Computed values

We ran LDA on rhombohedral Al₂₇Cu₂Ni₁₆ [#160] (far pair) and found that its density of states within about 0.4 eV of the Fermi level is 0.257 states/eV per atom.

When the (100) surface of Nb5Fe [Cmmm] (9.1 Å film) is calculated with PBEsol, the work function is 4.54 eV.